Computed values

| Compound | Space group | Method | Density of states within about 0.2 eV of the Fermi level [states/eV per atom] |
|---|---|---|---|
| Ba3Cu2Si4 | C2/m | HSE06 | 0.478 |